* Cu3AsSe4 [P-43m, No. 215], -3% uniaxial deformation along [001]: vdW-DF-C09 mean density of states in a window of roughly ±0.2 eV centred on EF 0.490 states/eV per atom, E_strain 1.680 meV/atom, σ (uniaxial, tension positive) -0.801 GPa
* PtPd4Cu3 [Pmmm], on the lattice of PtAu4Cu3: r²SCAN+SOC mean density of states in a window of roughly ±0.2 eV centred on EF 0.855 states/eV per atom
* TaAgCu4 [F-43m, No. 216], constrained to the TaRhCu4 lattice: PBEsol mean density of states in a window of roughly ±0.2 eV centred on EF 0.232 states/eV per atom, G_Hill 102.6 GPa, Young's modulus E in the Hill approximation 268.0 GPa, second-order elastic constant C11 344.1 GPa, second-order elastic constant C12 172.9 GPa, second-order elastic constant C44 115.8 GPa
* Pt2CuAl [P2/m, No. 10]: PBEsol mean density of states in a window of roughly ±0.2 eV centred on EF 0.508 states/eV per atom, average Fermi velocity 4.942 10⁵ m/s
* Lu4FeCd3 [P4/mmm, No. 123]: PBEsol mean density of states in a window of roughly ±0.2 eV centred on EF 0.679 states/eV per atom, G_Hill 34.12 GPa, Young's modulus E in the Hill approximation 88.95 GPa, second-order elastic constant C11 120.3 GPa, second-order elastic constant C12 41.56 GPa, second-order elastic constant C13 65.80 GPa
* Mg2PdCu3 [R-3m], on the lattice of Mg2NiCu3: r²SCAN mean density of states in a window of roughly ±0.2 eV centred on EF 0.297 states/eV per atom
* B19 VPt: TM mean density of states in a window of roughly ±0.2 eV centred on EF 0.994 states/eV per atom, average Fermi velocity 3.154 10⁵ m/s
* WIr [Cmmm]: r²SCAN+rVV10 mean density of states in a window of roughly ±0.2 eV centred on EF 0.695 states/eV per atom, average Fermi velocity 4.177 10⁵ m/s